Simulation summary

gas-phase dissociation Mg(NMe2)(OH)⁻ → Mg(OH)⁻ + NMe2
functional: ωB97M-V//ωB97X-D3(BJ)
remark: not checked against measurements
D(0 K): 1.99 eV

the gas-phase dissociation Ga(NMe2)2⁺ → Ga(NMe2) + NMe2⁺
functional: ωB97M-V//ωB97X-D3(BJ)
remark: not checked against measurements; a ground state's spin is unsure; the ion is taken intact, though it has a lower isomer
D(0 K): 3.57 eV

the gas-phase dissociation Ru(OH)⁻ → Ru⁻ + OH
functional: ωB97M-V//ωB97X-D3(BJ)
remark: not checked against measurements; unsure, as CCSD(T) disagrees; a ground state's spin is unsure; an atom's spin-orbit lowering may be too small
D(0 K): 3.34 eV

gas-phase dissociation Hf(NEt2)⁺ → Hf⁺ + NEt2
functional: ωB97M-V//ωB97X-D3(BJ)
remark: not checked against measurements; spin-contaminated; an atom's spin-orbit lowering may be too small
D(0 K): 4.52 eV

the gas-phase dissociation GeH(OMe)3⁻ → GeH(OMe)2⁻ + OCH3
functional: ωB97M-V//ωB97X-D3(BJ)
remark: not checked against measurements; the ion is at best metastable
D(0 K): 1.41 eV

dissociation of gas-phase MoBr2(CO)2⁺ into MoBr(CO)2⁺ and Br
functional: ωB97M-V//ωB97X-D3(BJ)
remark: not checked against measurements; a ground state's spin is unsure
D(0 K): 2.83 eV

the gas-phase dissociation SiBr2I⁺ → SiBr2⁺ + I
functional: ωB97M-V//ωB97X-D3(BJ)
remark: not checked against measurements
D(0 K): 3.10 eV

gas-phase reaction NiO⁻ → Ni⁻ + O
functional: ωB97M-V//ωB97X-D3(BJ)
remark: not checked against measurements; the double hybrid and the other functionals disagree; a ground state's spin is unsure
D(0 K): 3.96 eV

the gas-phase dissociation InH2(NHMe)⁺ → InH(NHMe) + H⁺
functional: ωB97M-V//ωB97X-D3(BJ)
remark: not checked against measurements
D(0 K): 8.72 eV

gas-phase dissociation CuCl(C2Me2)⁺ → CuCl + MeC≡CMe⁺, C2Me2: 2-butyne
functional: ωB97M-V//ωB97X-D3(BJ)
remark: not checked against measurements; the double hybrid and the other functionals disagree
D(0 K): 2.02 eV

gas-phase dissociation AsH2Me⁺ → AsHMe⁺ + H
functional: ωB97M-V//ωB97X-D3(BJ)
remark: not checked against measurements
D(0 K): 2.53 eV

the gas-phase dissociation SnMe3Br⁻ → SnMe3 + Br⁻
functional: ωB97M-V//ωB97X-D3(BJ)
remark: not checked against measurements
D(0 K): 0.74 eV

gas-phase dissociation MoCp(NO)⁺ → MoCp⁺ + NO
functional: ωB97M-V//ωB97X-D3(BJ)
remark: not checked against measurements; spin-contaminated
D(0 K): 2.45 eV

removal of one neutral NH2 fragment from the free GeF2(NH2)2⁻ ion to leave GeF2(NH2)⁻
functional: ωB97M-V//ωB97X-D3(BJ)
remark: not checked against measurements
D(0 K): 1.12 eV

gas-phase dissociation SiF(NMe2)2⁻ → Si(NMe2)2 + F⁻
functional: ωB97M-V//ωB97X-D3(BJ)
remark: not checked against measurements
D(0 K): 2.63 eV

gas-phase dissociation In(iPr)3⁺ → In(iPr)2⁺ + iPr
functional: ωB97M-V//ωB97X-D3(BJ)
remark: not checked against measurements
D(0 K): 0.83 eV

the gas-phase dissociation Zn(allyl)Cl⁺ → Zn(allyl)⁺ + Cl
functional: ωB97M-V//ωB97X-D3(BJ)
remark: not checked against measurements
D(0 K): 3.02 eV

gas-phase dissociation Hf(OMe)4(CO)⁺ → Hf(OMe)3(CO)⁺ + OCH3
functional: ωB97M-V//ωB97X-D3(BJ)
remark: not checked against measurements
D(0 K): 1.34 eV

removal of a neutral OAc fragment from Ru(OAc)3⁺ in vacuum to leave Ru(OAc)2⁺
functional: ωB97M-V//ωB97X-D3(BJ)
remark: not checked against measurements
D(0 K): 3.11 eV

gas-phase dissociation TeMeBr⁻ → TeMe + Br⁻
functional: ωB97M-V//ωB97X-D3(BJ)
remark: not checked against measurements
D(0 K): 0.45 eV

gas-phase dissociation mmp⁺ (rearranged) → Me2CO⁺ + CH2OMe, parent molecule: 1-methoxy-2-methyl-2-propoxyl radical
functional: ωB97M-V//ωB97X-D3(BJ)
remark: not checked against measurements
D(0 K): 4.05 eV

Ni(PF3)⁻(g) → Ni⁻(g) + PF3(g)
functional: ωB97M-V//ωB97X-D3(BJ)
remark: not checked against measurements; unsure, as CCSD(T) disagrees; the double hybrid and the other functionals disagree
D(0 K): 0.74 eV

gas-phase dissociation CF3CH=CHCF3⁺ → CF3CHCH⁺ + CF3, parent molecule: (E)-1,1,1,4,4,4-hexafluoro-2-butene
functional: ωB97M-V//ωB97X-D3(BJ)
remark: not checked against measurements
D(0 K): 2.43 eV

gas-phase dissociation AlH2(OEt)⁻ → AlH2 + OEt⁻
functional: ωB97M-V//ωB97X-D3(BJ)
remark: not checked against measurements
D(0 K): 3.42 eV